Calculated properties

1. CoAgCu (C2/m), (100) surface, 11.9 Å film: HSEsol electronic DOS in a window of about ±0.2 eV centered on the Fermi energy 0.245 states/eV per atom, spin polarization P close to the Fermi level -16.38 %
2. Ir4InSe8 (F-43m), (001)-oriented surface, 15.9 Å film: MS-PBEl electronic DOS in a window of about ±0.2 eV centered on the Fermi energy 0.491 states/eV per atom
3. Cu2SiSe3 (Imm2): LDA electronic DOS in a window of about ±0.2 eV centered on the Fermi energy 0.107 states/eV per atom
4. PdCu3 (P63/mmc), (10-10) surface, 9.0 Å film: HISS electronic DOS in a window of about ±0.2 eV centered on the Fermi energy 0.188 states/eV per atom
5. Sc6Sb5Se (C2/m), (010)-oriented surface, 6.1 Å film: r2SCAN electronic DOS in a window of about ±0.2 eV centered on the Fermi energy 0.561 states/eV per atom
6. Sc6Sn2Si (P-62m), (10-10)-oriented surface, 19.9 Å film: LDA electronic DOS in a window of about ±0.2 eV centered on the Fermi energy 1.606 states/eV per atom
7. TiMo3 (Immm): BEEF-vdW electronic DOS in a window of about ±0.2 eV centered on the Fermi energy 0.664 states/eV per atom, Fermi velocity averaged over the Fermi surface 5.006 10⁵ m/s
8. CoSn4 (P4/nbm), (100) surface, 12.4 Å film: r2SCAN (remark: doubtful) electronic DOS in a window of about ±0.2 eV centered on the Fermi energy 0.475 states/eV per atom
9. Pd2In3 (P4/mbm), (100)-oriented surface, 10.9 Å film: r2SCAN electronic DOS in a window of about ±0.2 eV centered on the Fermi energy 0.414 states/eV per atom
10. ScAuAgGa, (110) slab, about 9 Å thick, with Li for the outermost Ag: BEEF-vdW (remark: doubtful: the average over energy may be far from the value at the Fermi level itself, and can even change the other way) electronic DOS in a window of about ±0.2 eV centered on the Fermi energy 0.512 states/eV per atom
11. LiPdH (P4/mmm), (110)-oriented surface, 15.6 Å film: r2SCAN+SOC electronic DOS in a window of about ±0.2 eV centered on the Fermi energy 0.142 states/eV per atom
12. TaCu2Zn3 (P4/mmm), (110)-oriented surface, 4.0 Å film: HSE06 (remark: doubtful) electronic DOS in a window of about ±0.2 eV centered on the Fermi energy 0.369 states/eV per atom
13. TaNb4Si3 (I4/mcm), (100)-oriented surface, 10.0 Å film: BEEF-vdW electronic DOS in a window of about ±0.2 eV centered on the Fermi energy 0.814 states/eV per atom
14. Co8Cu (I4/mmm), (001)-oriented surface, 7.0 Å film: HSE06 (remark: doubtful: the cells may be in different spin or electronic states, so their differences needn't come from the stated change) electronic DOS in a window of about ±0.2 eV centered on the Fermi energy 0.171 states/eV per atom, spin polarization P close to the Fermi level 26.82 %, maximum local spin moment 2.288 Bohr magnetons
15. MgSc3Ni2 (P4/mmm): LDA electronic DOS in a window of about ±0.2 eV centered on the Fermi energy 0.758 states/eV per atom
16. ZrMoN (P4/nmm), (101) surface, 11.8 Å film: MVS electronic DOS in a window of about ±0.2 eV centered on the Fermi energy 0.559 states/eV per atom
17. Sc3SiSe (P2_1/m), (001)-oriented surface, 15.1 Å film: optB86b-vdW electronic DOS in a window of about ±0.2 eV centered on the Fermi energy 0.777 states/eV per atom
18. TaW2Mo2 (R-3m), (0001)-oriented surface, 9.1 Å film: HSE06 electronic DOS in a window of about ±0.2 eV centered on the Fermi energy 0.573 states/eV per atom
19. ZrCuSi (Pnma), (001)-oriented surface, 14.4 Å film: r2SCAN+SOC electronic DOS in a window of about ±0.2 eV centered on the Fermi energy 0.579 states/eV per atom
20. Sc4PtNi3 (R-3m), (11-20)-oriented surface, 4.5 Å film: r2SCAN+rVV10 (remark: doubtful) electronic DOS in a window of about ±0.2 eV centered on the Fermi energy 0.807 states/eV per atom
21. Au7Ag6 (R-3m), (10-11)-oriented surface, 13.9 Å film: r2SCAN (remark: doubtful: the k-mesh, or the interpolation on it, may be too coarse) electronic DOS in a window of about ±0.2 eV centered on the Fermi energy 0.253 states/eV per atom
22. PtPd2Ge4 (R-3m), (11-20)-oriented surface, 7.9 Å film: PBEsol electronic DOS in a window of about ±0.2 eV centered on the Fermi energy 0.506 states/eV per atom
23. Sc4Ru2ZnGa (R-3m): SOGGA electronic DOS in a window of about ±0.2 eV centered on the Fermi energy 0.579 states/eV per atom
24. HfNiP (P6_3/mmc), (11-20)-oriented surface, 5.5 Å film: r2SCAN electronic DOS in a window of about ±0.2 eV centered on the Fermi energy 0.719 states/eV per atom